Computed values

compound, space group, theory, remark, highest Γ-point phonon frequency [cm^-1]
Mn2FeSn, "Ama2, No. 40", MACE-MPA-0 (machine-learned potential), without LO-TO splitting, 214
CaFe2PAs, "I4mm, No. 107", SevenNet-l3i5 (machine-learned potential), without LO-TO splitting, 410